Calculated properties

- CoPd3Ge2Si2 (Pm): DFT (PBEsol) density of states within about 0.4 eV of the Fermi level 0.327 states/eV per atom
- GeN2Sn (Ima2), (010) surface, 3.9 Å thick layer: HSE06@PBE calculated band gap 1.85 eV
- InSn (C2/m), (100) surface, 10.8 Å film: DFT (PBEsol) calculated band gap 0.00 eV; vs experiment: bulk InSn (phase not stated): band gap = 0 eV (a metal, no gap)
- KNbS2 (P63/mmc), (11-20) surface, 6.8 Å film: HSE06@PBE (remark: doubtful: the step to a band edge, which was taken from another method's bands, may not hold here) ionization energy 2.50 eV
- zabuyelite (Li2CO3) (C2/c), (001) surface, 11.2 Å film: DFT (r2SCAN) electron affinity 0.69 eV
- CMoSTi (P-6m2), phosphorus substitutional on sulfur (next to 6 Mo), 12.5% P doping: DFT (PBEsol) density of states within about 0.4 eV of the Fermi level 0.485 states/eV per atom
- Al6Cu2Ru (P-3m1), palladium substitutional on copper, 1 out of 8: revTPSS density of states within about 0.4 eV of the Fermi level 0.383 states/eV per atom
- LaO9Ta3 (C2/m), nitrogen substitutional on oxygen (site 2 of 7), 1 out of 18: HSE06@PBE calculated widest gap near the Fermi level 1.827 eV, calculated gap between filled and empty levels 1.531 eV, net spin moment of the cell 1 μB, largest spin moment on one atom 0.240 μB; vs experiment: undoped LaO9Ta3 (perovskite): band gap = 3.87 eV
- Al (Fm-3m): DFT (PBE) density of states within about 0.4 eV of the Fermi level 0.407 states/eV per atom
- Co, (001) film, approx. thickness 12 Å, Fe instead of the outermost Co: DFT (PBE) magnetic moment 1.99 μB per atom
- O3SiZn (C2/m): DFT (PBE) formation energy -2.03 eV per atom; vs experiment: O3SiZn (phase not stated): formation enthalpy = -1232 kJ/mol, or -2.554 eV/atom (298 K)
- GeMgN2 (P3m1), (11-20) surface, 6.5 Å thick layer: PBE+D3 ionization energy 5.07 eV
- MnNiP (P-62m), selenium substitutional on phosphorus (next to 6 Mn and 3 Ni), 1 out of 9: DFT (PBE) density of states within about 0.4 eV of the Fermi level 0.692 states/eV per atom, spin polarisation near the Fermi level -35.00 %, net spin moment of the cell 21.92 μB, largest spin moment on one atom 2.447 μB
- Cd2MgO4Zn (P3m1), lanthanum substitutional on magnesium, 1 out of 4: DFT (PBEsol) substitution energy -1.46 eV
- AlAs3GaIn (P3m1), (11-20) surface, 6.2 Å thick layer: DFT (PBEsol) ionization energy 5.13 eV
- BiO2Rb (C2/c), (001) surface, 5.0 Å thick layer: DFT (PBE) surface energy 0.22 J/m²
- SSeSn (Imma): WC (remark: doubtful: it includes the strain energy of another functional's geometry) energy of mixing from SnS2 and SnSe2 in the Fd-3m structure 2.593 meV/atom
- AuCoFe2 (Pmmm), (110) surface, 4.3 Å thick layer: DFT (PBEsol) magnetic moment 1.85 μB per atom
- NiBr2, Te substituting for Br in a sheet, 1 in 24: DFT (r2SCAN) (remark: doubtful) work function 5.83 eV
- Au2Cu5Pd (P4/mmm), magnesium substitutional on gold (next to 8 Cu and 4 Pd), 1 out of 8: DFT (r2SCAN) substitution energy -0.56 eV
- CoCu (P-3m1): DFT (PBEsol) density of states within about 0.2 eV of the Fermi level 0.578 states/eV per atom, mean Fermi velocity 4.476 10⁵ m/s, spin polarisation near the Fermi level -44.21 %, shear modulus (Hill average) 79.55 GPa, Young's modulus (Hill average) 209.9 GPa, elastic constant C11 323.1 GPa
- GaInO4Zn (R3m), mercury substitutional on gallium, 1 out of 4: DFT (PBEsol) largest spin moment on one atom 0.192 μB
- antiperovskite Ca3OPb: MACE-MPA-0 (machine-learned potential) formation energy -1.62 eV per atom
- HfZr2CN2 (Imm2): DFT (PBE) (remark: doubtful: it includes the strain energy of another functional's geometry) formation energy -1.56 eV per atom